| formula | case | method | remark | core-level C 1s binding energy (from the vacuum level of the adsorbate-free surface, calibrated to one measured line) [eV] |
|---|---|---|---|---|
| α-cristobalite SiO2(101) with 4.9 single silanols per nm² | C atom (in C8H21N2Sn; bonded to 3 H and C; one of 3 alike) of the adsorbed product of the step O-H* + Sn(tBu)(NMe2)3 → O-Sn(tBu)(NMe2)2* + HNMe2, coverage 0.61 per nm² | PBEsol ΔSCF on r2SCAN+rVV10 geometries | its lab check passed, but had no case like this; the product may have lower forms | 290.53 |
| hydroxylated monoclinic HfO2(-111), with 2.3 terminal OH and 2.3 bridging OH per nm² | C atom (bonded to 3 H and Zn, and to Hf of the surface) of intact adsorbed ZnMe2, coverage 0.76 per nm² | r2SCAN ΔSCF on r2SCAN+rVV10 geometries | its lab check passed, but had no case like this | 288.71 |